| crystal | space group | case | functional | remark | result |
|---|---|---|---|---|---|
| m-zirconium(IV) oxide | - | pair made of Cl at the O position and La at the Zr position, charge 0, on the O site with 3 Zr at 2.05 to 2.16 Å, atom: Cl with 3 Zr at 2.46 to 3.00 Å, 10 O at 2.60 to 3.13 Å and 1 La at 2.80 Å, part of the defect | PBEsol ΔSCF on r²SCAN geometries | such values missed their lab check, which had only other elements | Cl 2p core-level shift with respect to Cl_O in the +1 charge state -0.28 eV |
| 4H-carborundum | P6$_{3}$mc | pair made of Cl at the C position and Ga at the Si position, 4H polytype, charge 0, on the Si site with 4 C at 1.89 to 1.90 Å and the C site with 4 Si at 1.88 to 1.90 Å, atom: Cl with 3 Si at 2.21 to 2.58 Å and 1 Ga at 2.35 Å, part of the defect | PBEsol ΔSCF on r²SCAN geometries | such values missed their lab check, which had only other elements | Cl 2p core-level shift with respect to Cl_C in the +3 charge state -1.73 eV |